Computed values

| Compound | Symmetry | Method | Result | lab value |
|---|---|---|---|---|
| Ga2 In5 N7 | P3$_1$ | r2SCAN | D$_{calc}$ 6.75 g/cm3; energy relative to the most stable decomposition products 39 meV/atom; E$_{coh}$ 3.88 eV atom⁻¹ | - |
| V2Fe4GeSi | R-3m | r2SCAN | D$_{calc}$ 7.68 g/cm3; energy relative to the most stable decomposition products 35 meV/atom; E$_{coh}$ 4.82 eV atom⁻¹; DOS at the Fermi level 0.35 per eV per atom | - |
| Ba2InUS6 | P21/c | r2SCAN | D$_{calc}$ 5.22 g/cm3; energy relative to the most stable decomposition products 19 meV/atom; E$_{coh}$ 4.75 eV atom⁻¹ | - |
| Al2 Ge1 Nb1 Pt3 Ti2 | Imm2 | r2SCAN | D$_{calc}$ 9.24 g/cm3; energy relative to the most stable decomposition products 73 meV/atom; E$_{coh}$ 5.74 eV atom⁻¹; DOS at the Fermi level 0.80 per eV per atom | - |
| NiZnAl4 | P4/mmm | r2SCAN | D$_{calc}$ 4.47 g/cm3; energy relative to the most stable decomposition products 89 meV/atom; E$_{coh}$ 3.60 eV atom⁻¹; DOS at the Fermi level 0.37 per eV per atom | - |
| Ca4 Pb3 Tl1 | Im-3m | PBEsol | D$_{calc}$ 7.09 g/cm3; energy relative to the most stable decomposition products 8 meV/atom; DOS at the Fermi level 0.56 per eV per atom | - |
| TlAgS2 | I-42d | r2SCAN | D$_{calc}$ 6.07 g/cm3; energy relative to the most stable decomposition products 7 meV/atom; E$_{coh}$ 2.94 eV atom⁻¹ | - |
| Ca2 Na1 Nb4 O12 Sr1 | Pm | r2SCAN | D$_{calc}$ 5.07 g/cm3; energy relative to the most stable decomposition products 30 meV/atom; E$_{coh}$ 6.35 eV atom⁻¹; DOS at the Fermi level 0.25 per eV per atom | - |
| Ge1 I3 P1 Sb2 Te1 | R3m | rev-vdW-DF2 | D$_{calc}$ 5.51 g/cm3; energy relative to the most stable decomposition products 48 meV/atom | - |
| Li4C3 | C2/m | r²SCAN+rVV10 | D$_{calc}$ 1.57 g/cm3; energy relative to the most stable decomposition products 6 meV/atom; E$_{coh}$ 4.32 eV atom⁻¹ | - |
| Mg6 N1 Sc2 | P-3m1 | r2SCAN | D$_{calc}$ 2.25 g/cm3; energy relative to the most stable decomposition products 14 meV/atom; E$_{coh}$ 3.05 eV atom⁻¹; DOS at the Fermi level 0.50 per eV per atom | - |
| K3 O1 | P6$_3$/mcm | r²SCAN+rVV10 | D$_{calc}$ 1.21 g/cm3; energy relative to the most stable decomposition products 47 meV/atom; E$_{coh}$ 2.27 eV atom⁻¹; DOS at the Fermi level 0.39 per eV per atom | - |
| Al2 N4 W1 | R-3 | r2SCAN | D$_{calc}$ 5.36 g/cm3; energy relative to the most stable decomposition products 54 meV/atom; E$_{coh}$ 5.98 eV atom⁻¹ | - |
| B5 C1 N4 | I-4 | PBEsol | D$_{calc}$ 3.36 g/cm3; DOS at the Fermi level 0.21 per eV per atom | - |
| Zr2TiCl6 | P63/m | r²SCAN+U+rVV10 | D$_{calc}$ 3.86 g/cm3; energy relative to the most stable decomposition products 73 meV/atom | - |
| I2 O1 Sr2 | Ibam | r2SCAN | D$_{calc}$ 4.59 g/cm3; energy relative to the most stable decomposition products -18 meV/atom; E$_{coh}$ 4.19 eV atom⁻¹ | - |
| CaMg | Pm-3m | PBEsol | D$_{calc}$ 1.77 g/cm3; energy relative to the most stable decomposition products 3 meV/atom; DOS at the Fermi level 0.86 per eV per atom | - |
| CrSi12As6 | R-3 | r2SCAN | D$_{calc}$ 3.33 g/cm3; energy relative to the most stable decomposition products 338 meV/atom; E$_{coh}$ 3.82 eV atom⁻¹; DOS at the Fermi level 0.20 per eV per atom | - |
| Mn2 O6 Ti1 | P1 | r²SCAN+U | D$_{calc}$ 4.59 g/cm3 | - |
| lutetium bromide (LuBr$_3$) | R-3c | r2SCAN | D$_{calc}$ 5.40 g/cm3; energy relative to the most stable decomposition products 58 meV/atom; E$_{coh}$ 4.10 eV atom⁻¹ | LuBr3 (rhombohedral, R-3): density 5.17 g/cm³ |
| As6 F46 Nd2 Xe5 | C2/m | r²SCAN+rVV10 | D$_{calc}$ 3.90 g/cm3; energy relative to the most stable decomposition products -17 meV/atom | - |
| CuTaO3 | R-3c | r²SCAN+U | D$_{calc}$ 8.78 g/cm3 | - |
| RbNaMo2O4 | P2/m | r²SCAN+U | D$_{calc}$ 5.54 g/cm3; energy relative to the most stable decomposition products 107 meV/atom | - |
| vanadium monosulfide (VS) | P6$_3$/mmc | r²SCAN+rVV10 | D$_{calc}$ 4.46 g/cm3; energy relative to the most stable decomposition products -95 meV/atom; E$_{coh}$ 5.34 eV atom⁻¹ | density 4.89 g/cm³ (hexagonal, theoretical density) |
| Mg5 N8 Ta2 Zr1 | P1 | r2SCAN | D$_{calc}$ 6.68 g/cm3; energy relative to the most stable decomposition products 5 meV/atom; E$_{coh}$ 5.67 eV atom⁻¹ | - |
| Ca3 La1 Si8 | P-3m1 | r2SCAN | D$_{calc}$ 3.14 g/cm3; energy relative to the most stable decomposition products 43 meV/atom; E$_{coh}$ 4.42 eV atom⁻¹; DOS at the Fermi level 0.26 per eV per atom | - |
| HfRuTe | F-43m | r2SCAN | D$_{calc}$ 11.02 g/cm3; energy relative to the most stable decomposition products 65 meV/atom; E$_{coh}$ 5.70 eV atom⁻¹ | - |
| Fe1 Ni8 | I4/mmm | r2SCAN | D$_{calc}$ 9.13 g/cm3; energy relative to the most stable decomposition products -3 meV/atom; E$_{coh}$ 4.71 eV atom⁻¹; DOS at the Fermi level 0.64 per eV per atom | - |
| Ba1 K1 Mo1 O6 Y1 | F-43m | r2SCAN | D$_{calc}$ 5.26 g/cm3; energy relative to the most stable decomposition products 28 meV/atom; E$_{coh}$ 5.84 eV atom⁻¹ | - |
| Cu2 I4 Zn1 | Cmcm | r²SCAN+rVV10 | D$_{calc}$ 5.38 g/cm3; E$_{coh}$ 2.62 eV atom⁻¹ | - |
| cubic pyrochlore silver antimonate | - | r2SCAN | D$_{calc}$ 6.76 g/cm3; energy relative to the most stable decomposition products -53 meV/atom; E$_{coh}$ 3.91 eV atom⁻¹ | - |
| chalcopyrite zinc tin nitride | I-42d | r2SCAN | D$_{calc}$ 6.53 g/cm3; energy relative to the most stable decomposition products 8 meV/atom; E$_{coh}$ 3.66 eV atom⁻¹ | - |